[r2SCAN] Sc2Ni3Ge (R-3m, #166): reflectance at a wavelength of 450 nm = 45 %, reflectance at a wavelength of 550 nm = 53 %, reflectance at a wavelength of 633 nm = 54 %, reflectance at a wavelength of 650 nm = 55 %
[r2SCAN+rVV10] Ba3Ga2Sb4 (C2/m, #12): reflectance at a wavelength of 450 nm = 43 %, reflectance at a wavelength of 550 nm = 40 %, reflectance at a wavelength of 633 nm = 41 %, reflectance at a wavelength of 650 nm = 41 %
[r2SCAN] Hf4MnIr3 (I4/mmm): reflectance at a wavelength of 450 nm = 50 %, reflectance at a wavelength of 550 nm = 51 %, reflectance at a wavelength of 633 nm = 51 %, reflectance at a wavelength of 650 nm = 50 %
[r2SCAN] Cu3Al (P4/mmm): reflectance at a wavelength of 450 nm = 42 %, reflectance at a wavelength of 550 nm = 70 %, reflectance at a wavelength of 633 nm = 84 %, reflectance at a wavelength of 650 nm = 85 %
[r2SCAN] BiGaO4 (Cmmm, #65): reflectance at a wavelength of 450 nm = 20 %, reflectance at a wavelength of 550 nm = 19 %, reflectance at a wavelength of 633 nm = 20 %, reflectance at a wavelength of 650 nm = 20 %
[r2SCAN] ZrTiZnIn (P4mm, #99): reflectance at a wavelength of 450 nm = 44 %, reflectance at a wavelength of 550 nm = 48 %, reflectance at a wavelength of 633 nm = 50 %, reflectance at a wavelength of 650 nm = 51 %
[r2SCAN] Pt2AgIn (P4/mmm, #123): reflectance at a wavelength of 450 nm = 53 %, reflectance at a wavelength of 550 nm = 57 %, reflectance at a wavelength of 633 nm = 60 %, reflectance at a wavelength of 650 nm = 61 %
[r2SCAN] Ba2InGe3 (Cm, #8): reflectance at a wavelength of 450 nm = 43 %, reflectance at a wavelength of 550 nm = 42 %, reflectance at a wavelength of 633 nm = 41 %, reflectance at a wavelength of 650 nm = 41 %